Computed values

Crystal	Space group	System	Functional	Remark	Result
orthorhombic Nb4O5	Cmmm, #65	element: Li	r2SCAN	-	mean binding energy of Li in the voids 1.09 eV; mean voltage on filling with Li 1.09 V; swelling on filling with Li 5.6 %; Li atoms taken up per formula unit 2; energy above rivals once filled with Li 146 meV per atom
cubic Ga3MnBa	Pm-3m, #221	-	SCAN	-	volume 22.0 Å³/atom
triclinic ZrCu3O5	P-1, #2	-	r2SCAN	-	net magnetic moment 0.00 μB/atom
GaHfSbO6	P312	-	r2SCAN+rVV10	-	net magnetic moment 0.00 μB/atom
YRhSb	P63mc	-	r2SCAN	-	bulk modulus 109 GPa
tetragonal B2SeS2	I-42d, #122	-	r2SCAN+rVV10	-	formation energy -0.40 eV/atom
Ca3N2	R-3c	(0001) surface	r2SCAN	-	surface energy 0.86 J/m2
hexagonal CrAcGe3(10-10) surface	P6_3/mmc, #194	-	r2SCAN	-	surface energy 0.77 J/m2
tetragonal BeZnBPN4	I-4, #82	-	r2SCAN	-	density 4.41 g/cm³; energy above competing phases 123 meV/atom; cohesive energy 5.12 eV/atom
hexagonal HfCuO3	P6_3/mmc, #194	-	r2SCAN+U	-	largest atomic moment 0.65 μB; magnetisation 0.00 T; lead of parallel spins over the best other order -7 meV per magnetic atom
hexagonal Th3SeS2	P-6m2, #187	-	r2SCAN	the magnetic order is undecided	net magnetic moment 0.06 μB/atom
cubic BiFeZr	F-43m, #216	-	PBEsol	-	largest atomic moment 1.18 μB; magnetisation 0.20 T; size of the spin polarisation at Fermi level 99 %; lead of parallel spins over the best other order 31 meV per magnetic atom
orthorhombic AlScCa3Sb4	Pnma, #62	-	r2SCAN	-	net magnetic moment 0.00 μB/atom
MoCu6	P-1	-	r2SCAN	-	density 9.32 g/cm³; energy above competing phases 47 meV/atom; cohesive energy 4.10 eV/atom; states at Fermi level 0.34 per eV per atom
hexagonal Rh5B2	P-6m2, #187	spin-paired calculation	r2SCAN	-	formation energy -0.09 eV/atom
hexagonal InMg3N3	P6_3/mmc, #194	-	r2SCAN	-	calculated band gap 0.00 eV